compound & symmetry & case & method & density of electronic states g(E) within roughly 0.2 eV on either side of the Fermi level [states/eV per atom] \\
\hline
CuZrHfSi4(001) slab & Cmcm, No. 63 & film 5.5 angstroms in thickness & DFT-PBEsol & 0.564 \\